Calculated properties

HSE06 on r2SCAN geometries gives a Ga atom (bonded to 4 O at 1.83 to 1.84 Å) in melt-quenched amorphous InGaZnO₄ (quench rate 270 K/ps) (pristine structure from quench run 2) (remark: such values missed their lab check; a learned potential made the glass; the sign means little, as η is near 1) a quadrupole coupling C_Q of ⁷¹Ga of -13.8 MHz.